Computed values

When the neutral point defect W_V in V₂WSi₆ (C222, #21) (36-atom cell) is calculated with HSE03, the near-Fermi-level density of states (DOS, window half-width ≈ 0.4 eV) is 0.292 states/eV per atom.

When the point defect La_Sc (14-fold site) in Sc₃Se (Pnma, #62) (1 in 24) is calculated with r2SCAN+SOC, the near-Fermi-level density of states (DOS, window half-width ≈ 0.4 eV) is 0.960 states/eV per atom.

We ran GGA-PBEsol on CeU₃B₃C₅ (Pmm2, #25) and found that its near-Fermi-level density of states (DOS, window half-width ≈ 0.4 eV) is 0.983 states/eV per atom.

When the neutral point defect V_Pd (site 2 of 3) in Ca₄RhPd₃ (P4/mmm, #123) (32-atom cell) is calculated with rev-vdW-DF2, the near-Fermi-level density of states (DOS, window half-width ≈ 0.4 eV) is 0.405 states/eV per atom.

We ran GGA-PBEsol on IrCuO₄ (I4₁md, #109) and found that its near-Fermi-level density of states (DOS, window half-width ≈ 0.4 eV) is 0.597 states/eV per atom, its Voigt–Reuss–Hill shear modulus is 64.31 GPa, its polycrystalline Young's modulus (Hill) is 175.2 GPa, its elastic stiffness coefficient c11 is 410.7 GPa, its elastic stiffness coefficient c12 is 63.63 GPa and its elastic stiffness coefficient c13 is 151.8 GPa.

When Cd substituting for Nb in NbS (P3m1) (1 in 18) is calculated with GGA-PBEsol, the near-Fermi-level density of states (DOS, window half-width ≈ 0.4 eV) is 0.582 states/eV per atom.

We ran GGA-PBEsol on SrCuTeO₆ (P312, #149) and found that its near-Fermi-level density of states (DOS, window half-width ≈ 0.4 eV) is 0.396 states/eV per atom, its spin polarization P close to the Fermi level is 40.48 % and its max. atomic spin moment m_s is 0.414 μB.

When the point defect Sb_Sn (next to 1 Ge and 3 Sn) in ordered Sn₀.₅Ge₀.₂₅Si₀.₂₅ (P6₃mc, #186) (1 in 16) is calculated with HSE, the near-Fermi-level density of states (DOS, window half-width ≈ 0.4 eV) is 0.197 states/eV per atom.